Calculated properties

Compound, Theory, Remark, 0 K dissociation energy [eV]
gas-phase dissociation Ti(MeCp)I3⁺ (rearranged) → Ti(MeCp)I2 + I⁺, ωB97M-V//ωB97X-D3(BJ), "not checked against measurements; far from the other functionals; includes a large, rough spin-orbit shift", 3.93
gas-phase dissociation AlCl(SMe)⁻ → AlCl + SMe⁻, ωB97M-V//ωB97X-D3(BJ), not checked against measurements, 1.98
gas-phase dissociation GaH3(SMe2)⁻ (in loosely held pieces) → GaH2(SMe2) + H⁻, ωB97M-V//ωB97X-D3(BJ), not checked against measurements; the ion is at best metastable; a dipole-bound anion wouldn't show in this basis, 2.54
the gas-phase dissociation HfMe(NMe2)2⁻ → HfMe(NMe2)⁻ + NMe2, ωB97M-V//ωB97X-D3(BJ), not checked against measurements, 3.85
gas-phase dissociation SnMe(vinyl)⁺ → Sn(vinyl) + CH3⁺, ωB97M-V//ωB97X-D3(BJ), not checked against measurements, 4.44
the gas-phase dissociation MoH2F2⁻ → MoHF2⁻ + H, ωB97M-V//ωB97X-D3(BJ), not checked against measurements; a ground state's spin is unsure, 2.67
the gas-phase dissociation Sn(O)H⁻ → SnO + H⁻, ωB97M-V//ωB97X-D3(BJ), not checked against measurements, 2.35
gas-phase dissociation Mg(NEtMe)(OH)⁺ → Mg(NEtMe)⁺ (rearranged) + OH, ωB97M-V//ωB97X-D3(BJ), not checked against measurements, 4.05